ordered Ge1.5Si1.5N4 [R3], O atom occupying a N lattice site (next to 3 Ge), 1/16 substitution | PBE | calculated largest eigenvalue gap in the neighborhood of the Fermi level: 2.390 eV | calculated occupied-unoccupied gap: 0.000 eV
TiHfN (010) surface [Cmmm], film 11.2 angstroms in thickness | AM05 | D(E) averaged from about 0.2 eV below to about 0.2 eV above E_F: 0.837 states/eV per atom
Ti2ZrBa3O9 [Amm2], P atom occupying an O lattice site (next to 2 Ti), x_P = 11.1% | HSE06 | calculated occupied-unoccupied gap: 0.000 eV
AgMg (110) surface [Pm-3m], film 4.6 angstroms in thickness | LDA | average nearest-neighbor distance: 2.773 Å | film thickness (nucleus to nucleus): 2.646 Å | minimum nearest-neighbour distance: 2.773 Å
MgLiAs (100) surface [P4/nmm], film 7.9 angstroms in thickness | PBEsol (remark: doubtful: the gap is so narrow that the bands may be crossed or inverted) | calculated energy band gap: 0.10 eV
MoW2S5Se, P atom occupying a S lattice site (site 4 of 5) in a sheet, 1/15 substitution | PBEsol (remark: doubtful) | vacuum work function: 5.78 eV
TiTaC2 [R-3m] | WC (remark: doubtful: it includes the strain energy of another functional's geometry) | formation energy from the elements: -0.92 eV/atom
Y3LaO4I4 [I4mm] | SevenNet-l3i5+D3(BJ) (machine-learned potential) | G_H: 19.27 GPa | Young's modulus E in the Hill approximation: 48.02 GPa | highest phonon frequency at q = 0 for the cell used in the calculation: 545.4 cm⁻¹ | mixing energy relative to LaOI and YOI in the P4/nmm structure: 11.77 meV atom⁻¹ | ν_VRH: 0.246
CsGeBr2Cl (010) surface [Cm], film 16.0 angstroms in thickness | PBE+D3(BJ) | ionization potential (IP): 5.58 eV
SnGe2SeTe2 (11-20) surface [P3m1], film 6.3 angstroms in thickness | LDA | surface energy: 0.48 J/m²
In5Sb3 [I4/mmm] | PBE (remark: doubtful: the cell and its end members may not have kept one structure) | ΔE_mix vs. I4/mmm In and I4/mmm Sb: -35.91 meV atom⁻¹
Ti3NbC4 [Pmmm], Si atom occupying a C lattice site (site 3 of 3), 1/16 substitution | PBE (remark: doubtful: it includes the strain energy of another functional's geometry) | ΔE_sub: 3.31 eV
Zr3C2N [P6322], (10-10) surface, 4.9 Å film | LDA | vacuum work function: 3.48 eV
Ga2Te5 [I4/m] | r2SCAN | cell volume per atom: 32.6 A^3/atom
NbSi2C3 (11-20) surface [P3m1], film 9.4 angstroms in thickness | RPBE | vacuum work function: 4.01 eV
NbAlTe4 [P2/m], free-standing 2D crystal, 2-layer stack | PBE+D3(BJ) | vacuum work function: 4.99 eV